* rhombohedral K3Ag3Sb2 (R-3m): PBEsol bulk modulus B0 22 GPa
* monoclinic WAlSe4 (C2/m): PET-OMat-S+D3(BJ) (machine-learned potential) bulk modulus B0 66 GPa
* tetragonal Co4PdAl5 (P4/mmm): PBEsol bulk modulus B0 188 GPa
* rhombohedral Cu3Si2 (R-3m): PET-OMat-S (machine-learned potential) bulk modulus B0 124 GPa
* monoclinic Pt2Co5Al7 (P2/m): SevenNet-l3i5 (machine-learned potential) bulk modulus B0 193 GPa
* tetragonal Sr3BeN2O (P4/mmm): MACE-MPA-0 (machine-learned potential) bulk modulus B0 78 GPa
* rhombohedral Pd6Ag2Cu3 (R-3m): EAM (force field) bulk modulus B0 156 GPa
* rhombohedral In2Al3P4Sb (R3m): PET-MAD-S 1.6 (machine-learned potential) bulk modulus B0 66 GPa
* triclinic As4S3O (P1): r2SCAN+D3(BJ) bulk modulus B0 22 GPa
* rhombohedral Zr5Ti2N7 (R-3m): PBEsol bulk modulus B0 273 GPa
* hexagonal Hf6AlAs2 (P-62m): PBEsol bulk modulus B0 137 GPa
* rhombohedral Cd5S3Te2 (R3m): Stillinger-Weber (force field) bulk modulus B0 51 GPa
* Zn5CdS5Se (P2): HSE06 bulk modulus B0 70 GPa
* tetragonal Hg2SSe (I-42d): PBEsol bulk modulus B0 56 GPa
* monoclinic Rb2CaZn2Se2S2 (Cm): SevenNet-0 (machine-learned potential) bulk modulus B0 24 GPa
* Ca4Ru4B3C (I4mm): PET-MAD-S 1.6 (machine-learned potential) bulk modulus B0 42 GPa
* orthorhombic Rb2NiS2 (Immm): PBEsol bulk modulus B0 38 GPa
* tetragonal Sc4CSn2 (I4/mmm): PET-MAD-S 1.6 (machine-learned potential) bulk modulus B0 78 GPa
* MgAl2O4 spinel: HSE06 bulk modulus B0 204 GPa; vs measured: bulk modulus = 202 GPa (spinel)
* Zr2FePd (P4/mmm): PET-OMat-S (machine-learned potential) (remark: doubtful: it relaxed to a cell whose proportions differ from the given one's by over 8%) bulk modulus B0 126 GPa
* V7W6 (R-3m): PBEsol bulk modulus B0 261 GPa
* tetragonal CsKMg2As2 (P4mm): PBEsol bulk modulus B0 22 GPa
* CaMgGe (P4/nmm): PET-OMat-S+D3(BJ) (machine-learned potential) bulk modulus B0 47 GPa
* tetragonal MgHgZn2Te4 (I-4): PET-MAD-S 1.6+D3(BJ) (machine-learned potential) bulk modulus B0 44 GPa
* monoclinic Sn3Si2GeN8 (Cm): r2SCAN bulk modulus B0 226 GPa
* monoclinic Rb2KNaPb4Sb4 (Cm): r2SCAN bulk modulus B0 20 GPa
* trigonal GaAl5P4As2 (P3m1): PBEsol bulk modulus B0 82 GPa
* Mg6SSe5 (P31m): PBEsol bulk modulus B0 50 GPa
* tetragonal YNbAsO (P4/nmm): SevenNet-0 (machine-learned potential) bulk modulus B0 44 GPa
* tetragonal Sr2PdAg3Sb4 (P-4m2): HSE06 bulk modulus B0 60 GPa
* LaPtAlSi2 (I4mm): PET-OMAD-S (machine-learned potential) bulk modulus B0 107 GPa
* monoclinic Ta3Nb2VC6 (C2/m): PBEsol bulk modulus B0 328 GPa